First-principles data

Calculations on a two-dimensional crystal of ordered W0.5Mo0.5Se2 (+0.75% uniaxial strain along the shortest lattice vector) with GGA-PBEsol yield an in-plane lateral strain of -0.139 %.
Calculations on BeBrCl in Pbam (-2% uniaxial strain along [001]) with r²SCAN+rVV10 yield a hole effective mass (harmonic mean over directions) of 2.052 m_e, an elastic strain energy of 1.993 meV/atom and a longitudinal stress in uniaxial tension (+) or compression (−) of -1.198 GPa.
With PBE+D3(BJ), we obtain for Sb2Se2Te in R-3m (biaxial ε∥ = -1%, (0001) plane) an elastic strain energy of 1.503 meV/atom and a mean in-plane stress σ∥ (positive = tensile) of -0.855 GPa.
Calculations on Fe3Ir4Ni2Si3 in P-3m1 with GGA-PBE (remark: doubtful: the average over energy may be far from the value at the Fermi level itself, and can even change the other way) yield a mean density of states in a window of roughly ±0.4 eV centred on EF of 0.792 states/eV per atom.